First-principles data

Formula  Symmetry  System  Theory  Remark  Result
monoclinic hafnium dioxide  #14  erbium substituting for hafnium, atoms exchanged with reservoirs of the pure elements  rev-vdW-DF2 with HSE06 band edges  the guest's 4f shell is frozen; not checked against measurements  energy of defect formation with the Fermi level at the gap centre 0.87 eV; thermodynamically stable charge state at E_F = E_VBM + E_g/2 -1 e
h-BN  P63/mmc  interstitial O, with the pure elements as reservoirs  hybrid DFT (HSE06)  a lower state may be missing; not checked against measurements  energy of defect formation with the Fermi level at the gap centre 1.63 eV; thermodynamically stable charge state at E_F = E_VBM + E_g/2 -2 e; formation energy (charge 0, Fermi level at VBM) 1.87 eV; formation energy (charge -1, Fermi level at VBM) 4.46 eV; formation energy (charge -2, Fermi level at VBM) 7.14 eV
3C-SiC  F-43m  P on C's site, with the pure elements as reservoirs  r2SCAN with HSE06 band edges  not converged with the cell's size; not checked against measurements  energy of defect formation with the Fermi level at the gap centre 1.25 eV; thermodynamically stable charge state at E_F = E_VBM + E_g/2 1 e
alpha-silicon nitride  -  beryllium substituting for silicon, Wyckoff 6c, CN = 4 (N), d_avg = 1.73 Å, μ_i = μ_i(elemental phase)  r2SCAN with HSE06 band edges  not checked against measurements  energy of defect formation with the Fermi level at the gap centre 0.79 eV; thermodynamically stable charge state at E_F = E_VBM + E_g/2 -2 e
hexagonal La2O3  P-3m1  Ta on La's site, with the pure elements as reservoirs  r2SCAN with HSE06 band edges  not checked against measurements  energy of defect formation with the Fermi level at the gap centre 1.08 eV; thermodynamically stable charge state at E_F = E_VBM + E_g/2 2 e
rutile TiO2  P42/mnm  interstitial W, with the pure elements as reservoirs  r2SCAN with HSE06 band edges  a lower state may be missing; the guest may have taken a host atom's site; an unsure finite-size correction; not checked against measurements  energy of defect formation with the Fermi level at the gap centre -4.58 eV; thermodynamically stable charge state at E_F = E_VBM + E_g/2 6 e
cubic strontium titanium oxide  -  magnesium interstitial, atoms exchanged with reservoirs of the pure elements  rev-vdW-DF2 with HSE06 band edges  a lower state may be missing; not checked against measurements  energy of defect formation with the Fermi level at the gap centre 0.03 eV; thermodynamically stable charge state at E_F = E_VBM + E_g/2 2 e
2H-tungsten diselenide  -  erbium substituting for tungsten, atoms exchanged with reservoirs of the pure elements  hybrid DFT (HSE06)  a hybrid suits this metal reservoir poorly; the guest's 4f shell is frozen; not checked against measurements  energy of defect formation with the Fermi level at the gap centre -0.33 eV; thermodynamically stable charge state at E_F = E_VBM + E_g/2 -1 e; formation energy (charge 0, Fermi level at VBM) 0.01 eV; formation energy (charge -1, Fermi level at VBM) 0.42 eV; formation energy (charge -2, Fermi level at VBM) 1.26 eV; formation energy (charge -3, Fermi level at VBM) 2.70 eV
alpha-quartz SiO2  P3221  As on O's site, with the pure elements as reservoirs  rev-vdW-DF2 with HSE06 band edges  not converged with the cell's size; not checked against measurements  energy of defect formation with the Fermi level at the gap centre 6.87 eV; thermodynamically stable charge state at E_F = E_VBM + E_g/2 0.00 e
YAG (Y3Al5O12)  Ia-3d  Ti on Al's site, on the 16a site with 6 O neighbours at a mean 1.92 Å, with the pure elements as reservoirs  r2SCAN with HSE06 band edges  not checked against measurements  energy of defect formation with the Fermi level at the gap centre -0.64 eV; thermodynamically stable charge state at E_F = E_VBM + E_g/2 1 e
HZO  #4  copper interstitial, ordered alloy, chemical potentials referenced to the elemental phases  hybrid DFT (HSE06)  a lower state may be missing; not checked against measurements  energy of defect formation with the Fermi level at the gap centre 3.20 eV; thermodynamically stable charge state at E_F = E_VBM + E_g/2 1 e; formation energy (charge +3, Fermi level at VBM) -2.21 eV; formation energy (charge +2, Fermi level at VBM) -1.82 eV; formation energy (charge +1, Fermi level at VBM) 0.33 eV; formation energy (charge -1, Fermi level at VBM) 9.58 eV
rhombohedral barium titanium oxide  -  lanthanum substituting for titanium, atoms exchanged with reservoirs of the pure elements  r2SCAN with HSE06 band edges  not checked against measurements  energy of defect formation with the Fermi level at the gap centre 2.65 eV; thermodynamically stable charge state at E_F = E_VBM + E_g/2 -1 e